With r²SCAN, we obtain for the (40-43) twin boundary of MoP with the WC structure (remark: not checked against measurements) a GB energy of 1.751 J/m² and a V_xs/A of 0.29 Å.